DFT results

rVV10 run on WMoS₄ (space group Cmm2), sheet, 2 layers finished: ionization potential = 5.6 eV
HSE06 run on SrBiO₂Cl (space group P2₁/m) finished: formation energy = -2.1 eV per atom
HSE06 run on Cd₁₈Se₆Te₁₁S (space group P31m) finished: lattice constant a = 7.820 Å, lattice constant c = 22.14 Å
r2SCAN+D3(BJ) run on Sc₂Br₂Cl (space group C2/m), neutral Sc self-interstitial (Scᵢ), 30-atom cell finished: largest shift of a host atom = 0.206 Å